First-principles data

[r2SCAN] Ta_i in amorphous Al2O3, total cell charge +4, mean over cells of the lowest-energy site (remark: this method missed its lab check; a learned potential made the glass): distance from Ta to its nearest atom = 1.93 Å
[r2SCAN] interstitial Ta in organosilicate glass (SiCOH) with a CH3/Si ratio of 2/3, total cell charge 0, mean over cells of the lowest-energy site (remark: this method missed its lab check; the glass is a bond-switching model): distance from Ta to its nearest atom = 1.78 Å